First-principles data

When one impact of a neutral 50 eV Ar atom on Si(100)-(2×1), with one H on each dimer atom (incident along the normal, aimed at a point 0.1 Å from the middle of the widest gap between the top atoms, on a line that passes 1.91 Å from Si 1.2 Å below the top and 0.15 Å from Si 2.5 Å below the top, slab at 0 K, depths below the host's highest atom, negative above it) is calculated with r2SCAN molecular dynamics (remark: one trajectory, not a mean), the distance from the projectile to the nearest atom at 26.9 fs is 1.45 Å, the distance from the projectile to the nearest atom at 29.2 fs is 1.38 Å, the distance from the projectile to the nearest atom at 120.6 fs is 3.38 Å, the distance from the projectile to the nearest atom at 246 fs is 2.38 Å, the distance from the projectile to the nearest atom at 413.2 fs is 2.63 Å and the distance from the projectile to the nearest atom at 538.6 fs is 2.91 Å.